Simulation summary

Cd4 S5 Zn1 [I-4] was studied in AK13, where its electron effective mass equals 0.28 m₀.

Al2 As4 Ga5 In3 P6 [C2] was studied in optB88-vdW, where its electron effective mass equals 0.08 m₀.